DFT results

compound, space group, theory, calculated least direct gap [eV], calculated band gap with spin-orbit coupling [eV], experiment
Li2WO4, I-42d, hybrid DFT (HSE06), 6.55, 6.46, "Li2WO4 (R-3): optical gap 3.5 eV (indirect-transition Tauc fit, Kubelka-Munk Tauc plot)"